Simulation summary

LiBC [P-6m2] by r2SCAN => modulus of rigidity 126 GPa, elastic modulus 298 GPa
Cs3Mo12O36(AsO4) [I23] by r²SCAN+U => modulus of rigidity 10 GPa, elastic modulus 26 GPa
Ca4V2O9 (calcium vanadium oxide) [P-1] by r²SCAN+U => modulus of rigidity 30 GPa, elastic modulus 77 GPa
Sr18Co12O35 (strontium cobalt oxide) [P1] by r²SCAN+U => modulus of rigidity 51 GPa, elastic modulus 131 GPa
Sc8Hf6N9 (scandium hafnium nitride) [R-3m] by r2SCAN => modulus of rigidity 100 GPa, elastic modulus 250 GPa
Ba4ScHfTa2O12 [R-3m] by r2SCAN => modulus of rigidity 99 GPa, elastic modulus 249 GPa
ScGa2RhO6 (scandium gallium rhodium oxide) [P21/m] by r2SCAN => modulus of rigidity 70 GPa, elastic modulus 186 GPa
Cd2YAsSe2 [P-3m1] by r²SCAN+rVV10 => modulus of rigidity 17 GPa, elastic modulus 46 GPa
KSr2Ni2Ir4Si4As2 [I4/mmm] by r2SCAN => modulus of rigidity 48 GPa, elastic modulus 118 GPa
ThRu4Si6 (thorium ruthenium silicide) [I-42m] by r²SCAN+rVV10 => modulus of rigidity 106 GPa, elastic modulus 267 GPa
FeCoAs (iron cobalt arsenide) [P-62m] by r2SCAN => modulus of rigidity 74 GPa, elastic modulus 193 GPa
NaCa3IrO6 (sodium calcium iridium oxide) [R-3c] by r2SCAN => modulus of rigidity 57 GPa, elastic modulus 146 GPa